{"compound": "Sr3Zn2In2Ge4", "space_group": "P-3m1, #164", "method": "r²SCAN", "nearest neighbours (Zn–Ge) [Å]": 2.55, "nearest neighbours (In–Ge) [Å]": 2.69, "nearest neighbours (Sr–Ge) [Å]": 3.21}
{"compound": "TiCr5P3", "space_group": "P21/m, #11", "method": "r²SCAN", "nearest neighbours (Cr–P) [Å]": 2.25, "nearest neighbours (Ti–P) [Å]": 2.69}
{"compound": "Ca4CuIn", "space_group": "C2/c, #15", "method": "r²SCAN", "nearest neighbours (Ca–Cu) [Å]": 2.98, "nearest neighbours (Ca–In) [Å]": 3.30}
{"compound": "La2CoTi3O10", "space_group": "I-4m2, #119", "method": "r2SCAN+U", "nearest neighbours (Ti–O) [Å]": 1.79, "nearest neighbours (Co–O) [Å]": 2.06, "nearest neighbours (La–O) [Å]": 2.50}
{"compound": "FrY5Te8", "space_group": "C2/m, #12", "method": "r2SCAN+rVV10", "nearest neighbours (Y–Te) [Å]": 3.00, "nearest neighbours (Fr–Te) [Å]": 4.08}
{"compound": "BeSe", "space_group": "P-3m1", "method": "r2SCAN+rVV10", "nearest neighbours (Be–Se) [Å]": 2.22}
{"compound": "K2Dy2USe6", "space_group": "C2/m, #12", "method": "r2SCAN+rVV10", "nearest neighbours (U–Se) [Å]": 2.84, "nearest neighbours (Dy–Se) [Å]": 2.86, "nearest neighbours (K–Se) [Å]": 3.29}
{"compound": "LaMgGa2", "space_group": "Pnma, #62", "method": "r²SCAN", "nearest neighbours (Ga–Ga) [Å]": 2.46, "nearest neighbours (Mg–Ga) [Å]": 2.75, "nearest neighbours (La–Ga) [Å]": 3.20}
{"compound": "Ba5In2As6", "space_group": "Pbam, #55", "method": "r2SCAN+rVV10", "nearest neighbours (As–As) [Å]": 2.50, "nearest neighbours (In–As) [Å]": 2.67, "nearest neighbours (Ba–As) [Å]": 3.30}
{"compound": "Tl3Mg2ZnF9", "space_group": "P-3m1, #164", "method": "r²SCAN", "nearest neighbours (Mg–F) [Å]": 2.03, "nearest neighbours (Zn–F) [Å]": 2.07, "nearest neighbours (Tl–F) [Å]": 2.88}
{"compound": "TaNb2In", "space_group": "Cmmm, #65", "method": "r²SCAN", "nearest neighbours (Ta–Nb) [Å]": 2.88, "nearest neighbours (In–In) [Å]": 2.89}
{"compound": "Ni2TaIn", "space_group": "Fm-3m", "method": "r²SCAN", "nearest neighbours (Ni–In) [Å]": 2.65, "nearest neighbours (Ni–Ta) [Å]": 2.65}
{"compound": "Ce4MnBr5", "space_group": "C2/m, #12", "method": "r2SCAN+rVV10", "nearest neighbours (Ce–Mn) [Å]": 2.41, "nearest neighbours (Ce–Br) [Å]": 2.96}
{"compound": "Mg5Pd4Al4", "space_group": "I4/m, #87", "method": "r²SCAN", "nearest neighbours (Pd–Al) [Å]": 2.52, "nearest neighbours (Mg–Pd) [Å]": 2.66}
{"compound": "Hg2PdNpO6", "space_group": "C2/m, #12", "method": "r2SCAN+U", "nearest neighbours (Np–O) [Å]": 1.92, "nearest neighbours (Pd–O) [Å]": 1.99, "nearest neighbours (Hg–O) [Å]": 2.14}
{"compound": "MgAu8Al2", "space_group": "C2/m", "method": "r²SCAN", "nearest neighbours (Au–Al) [Å]": 2.64, "nearest neighbours (Mg–Au) [Å]": 2.77}
{"compound": "Ca5P9", "space_group": "Fdd2, #43", "method": "r²SCAN", "nearest neighbours (P–P) [Å]": 2.18, "nearest neighbours (Ca–P) [Å]": 2.83}
{"compound": "Ca4BiSbS", "space_group": "I4mm, #107", "method": "r2SCAN+rVV10", "nearest neighbours (Ca–S) [Å]": 2.57, "nearest neighbours (Ca–Sb) [Å]": 3.12, "nearest neighbours (Ca–Bi) [Å]": 3.13}
{"compound": "Zr3TiN", "space_group": "Pm-3m, #221", "method": "r²SCAN", "nearest neighbours (Zr–N) [Å]": 2.25, "nearest neighbours (Zr–Ti) [Å]": 3.19}
{"compound": "MoFeNiRh", "space_group": "I-4m2, #119", "method": "r²SCAN", "nearest neighbours (Mo–Fe) [Å]": 2.62, "nearest neighbours (Ni–Rh) [Å]": 2.62}
{"compound": "BaCuTeF", "space_group": "P4/nmm", "method": "r²SCAN", "nearest neighbours (Ba–F) [Å]": 2.66, "nearest neighbours (Cu–Te) [Å]": 2.67}
{"compound": "Rb2NaGaI4", "space_group": "P2/m, #10", "method": "r2SCAN+rVV10", "nearest neighbours (Na–I) [Å]": 3.27, "nearest neighbours (Ga–I) [Å]": 3.32, "nearest neighbours (Rb–I) [Å]": 3.58}
{"compound": "LaMg11Cu", "space_group": "C2/m, #12", "method": "r²SCAN", "nearest neighbours (Mg–Cu) [Å]": 2.81, "nearest neighbours (Mg–Mg) [Å]": 2.85, "nearest neighbours (La–Mg) [Å]": 3.57}
{"compound": "Au2Zn", "space_group": "I4/mmm, #139", "method": "r²SCAN", "nearest neighbours (Au–Zn) [Å]": 2.70}
{"compound": "Y2PdCuAl4", "space_group": "Amm2", "method": "r²SCAN", "nearest neighbours (Cu–Al) [Å]": 2.52, "nearest neighbours (Pd–Al) [Å]": 2.56, "nearest neighbours (Y–Cu) [Å]": 2.87, "nearest neighbours (Y–Pd) [Å]": 2.87}
{"compound": "FrK2Sc(PO4)2", "space_group": "P-3m1", "method": "r²SCAN", "nearest neighbours (P–O) [Å]": 1.51, "nearest neighbours (Sc–O) [Å]": 2.10, "nearest neighbours (K–O) [Å]": 2.78, "nearest neighbours (Fr–O) [Å]": 3.27}
{"compound": "Na2Ca4ZrNbSi4O17F", "space_group": "P21", "method": "r²SCAN", "nearest neighbours (Si–O) [Å]": 1.60, "nearest neighbours (Nb–O) [Å]": 1.83, "nearest neighbours (Zr–O) [Å]": 2.07, "nearest neighbours (Na–F) [Å]": 2.20, "nearest neighbours (Ca–F) [Å]": 2.25, "nearest neighbours (Ca–O) [Å]": 2.27}
{"compound": "AuTeBr7", "space_group": "P-1", "method": "r2SCAN+rVV10", "nearest neighbours (Au–Br) [Å]": 2.43, "nearest neighbours (Te–Br) [Å]": 2.51}
{"compound": "BaMg4Mn6O15", "space_group": "Im-3m", "method": "r2SCAN+U", "nearest neighbours (Mn–O) [Å]": 1.94, "nearest neighbours (Mg–O) [Å]": 2.08, "nearest neighbours (Ba–O) [Å]": 3.11}
{"compound": "Ca2CoPtN", "space_group": "P4/mmm, #123", "method": "r²SCAN", "nearest neighbours (Co–N) [Å]": 1.76, "nearest neighbours (Ca–N) [Å]": 2.49, "nearest neighbours (Ca–Pt) [Å]": 3.05}
{"compound": "RbNaTaBr6", "space_group": "P-31c, #163", "method": "r2SCAN+rVV10", "nearest neighbours (Ta–Br) [Å]": 2.57, "nearest neighbours (Na–Br) [Å]": 2.92, "nearest neighbours (Rb–Br) [Å]": 3.35}
{"compound": "Ti5VRu4", "space_group": "P4/mmm, #123", "method": "r²SCAN", "nearest neighbours (Ti–Ru) [Å]": 2.65, "nearest neighbours (Ti–V) [Å]": 2.73}